Calculated properties

Q: What does a mean-field microkinetic model on rev-vdW-DF2 (worse than guessing on published processes) give for thermal ALD of Ru on Ru(10-15) from Ru(EtCp)2, then O2, then H2 (doses: 10 Pa for 2 s then 100 Pa for 10 s then 100 Pa for 10 s, with 5 s purges) (remark: this model missed its lab check; every site acts as a step edge in the model; the precursor already loosens a ligand as it lands; the model has no sink for the precursor's carbon, so any that stays limits growth; no growth of Ru; that may be false, as this functional puts deposition too far uphill)?
A: The net growth per cycle (GPC) of Ru at 100 °C is 0.00 atoms/nm².